First-principles data

compound	space group	case	method	remark	highest-frequency Γ mode without LO–TO splitting [1/cm]
monoclinic Nb2Zr4B3C	C2	-	HSE	without LO-TO splitting	642
rhombohedral Sr3Bi2Se4Te2	R-3m	on the lattice of Sr3Bi2S4Te2	rVV10	without LO-TO splitting	201
monoclinic SrCu2Ga	C2/m	-	vdW-DF2	without LO-TO splitting	195
trigonal BaSr2ZrAl2O9	P-3m1	+1% biaxial strain in the (0001) plane, other dimensions held	GGA-PBEsol	without LO-TO splitting	746
orthorhombic Ba2IrO3	Immm	-	SevenNet-0 (machine-learned potential)	without LO-TO splitting	455
orthorhombic Mo2AsP	Imm2	-	SevenNet-0 (machine-learned potential)	without LO-TO splitting	385
As3PS6	Pm	-	r2SCAN+D3(BJ)	without LO-TO splitting	452
monoclinic Sc6Sn2SiTe3	C2/m	-	PET-OMAD-S (machine-learned potential)	without LO-TO splitting	314